{"compound": "Al3Sc (L12, Cu3Au structure type), Σ5 (210)[001] symmetric tilt GB, Ru on Al site", "system": "one segregated atom for every 1.12 nm² of boundary", "method": "DFT (PBEsol)", "remark": "not checked against measurements", "ΔE_seg for the lowest-energy segregation site, bulk Al3Sc substitutional reference (negative = attractive) [eV]": -0.88}
{"compound": "free-standing (101) slab of tetragonal (P42/nmc) HfO2 with 6 cation layers", "system": "indexed on a 3.6 × 3.6 × 5.2 Å cell, bare, doped with 1 Zr for Hf per 45 Å² cell, dopants in the second cation layer", "method": "r2SCAN on r2SCAN+rVV10 geometries", "remark": "the same calculation in r2SCAN+rVV10 missed its lab check; the doped film is only metastable; the doped film is only metastable with the dopants in the middle", "segregation energy from the film's middle (negative if favorable) [eV per Zr]": 0.009}
{"compound": "the gas-phase dissociative ionization e⁻ + Cu(PH3) → Cu + PH3⁺ + 2 e⁻", "method": "r2SCAN-D4//ωB97X-D3(BJ)", "remark": "not checked against measurements", "thermochemical threshold E_th(0 K) [eV]": 10.44}
{"compound": "gaseous nBuSH", "system": "name: 1-butanethiol", "method": "binary-encounter-Bethe (BEB) theory on Hartree-Fock orbitals with an ωB97M-V threshold", "total electron ionization (EI) cross-section maximum [Å²]": 14.6}
{"compound": "CF4 on amorphous SiO2 with 4.1 OH/nm²", "system": "coverage 0.69 × 10¹⁴ cm⁻², molecular state", "method": "HSE06-D3//r2SCAN+rVV10", "remark": "the same calculation in r2SCAN+rVV10 missed its lab check; one small patch, and a learned potential made the glass; the surface is metastable, as it has a lower form", "adsorption energy E_ads (negative = exothermic) [eV]": -0.26}
{"compound": "Σ29 (520)[001] symmetric tilt grain boundary in rock-salt TiN", "method": "DFT (PBEsol)", "remark": "not checked against measurements", "grain boundary energy [J/m2]": 2.111}
{"compound": "bare Ir(111) slab", "system": "W atom (in F4W; bonded to 4 F, and to Ir of the surface) of the adsorbed product of the step WF5* → WF4* + F* (earlier: WF6 dissociates at its bond to F), 0.98 nm⁻² coverage", "method": "RPBE ΔSCF on r2SCAN+rVV10 geometries", "remark": "not checked against measurements; the product may have lower forms; less sure for a transition metal in a compound", "W 4f7/2 BE shift from W with 6 bonded F neighbors in WF6 vapor (WF of the adsorbate-free surface added) [eV]": -5.79}
{"compound": "HfO2", "space_group": "No. 29", "system": "vacancy–fluorine defect pair (v_O–F_O), lowest-energy configuration for each charge state", "method": "DD-r2SCAN", "remark": "not checked against measurements", "min eig(P_ij), elastic dipole tensor, q = -1, E_F − E_VBM = 0 (positive for expansion) [eV]": -3.6, "second-largest principal value of the elastic dipole tensor P_ij at q = -1 with the Fermi level at the valence band edge (positive sign for expansion) [eV]": 3.0, "largest eigenvalue of the defect force-dipole tensor at charge -1, with the Fermi level at the valence band edge (positive when the defect expands the lattice) [eV]": 5.8}